DFT results

## TiTaAl4 (space group Amm2)
SevenNet-l3i5 (machine-learned potential) results
formation energy: -0.39 eV per atom

## half-Heusler LiZnAs (space group F-43m)
r²SCAN results
formation energy: -0.64 eV per atom

## Al6AsBP6 (space group R3m)
r²SCAN results
formation energy: -0.55 eV per atom

## TaTiW2 (space group P2/m)
r²SCAN+SOC results
formation energy: -0.02 eV per atom

## Li2SiTe4Zn (space group I-42m)
HSE results
formation energy: -0.63 eV per atom

## CdHgTe3Zn (space group Imm2)
GGA-PBEsol results
formation energy: -0.30 eV per atom

## IrPd7 (space group Fm-3m)
HSE results
formation energy: 0.07 eV per atom

## B5N4P (space group I-4)
DFT-LDA results
formation energy: -1.02 eV per atom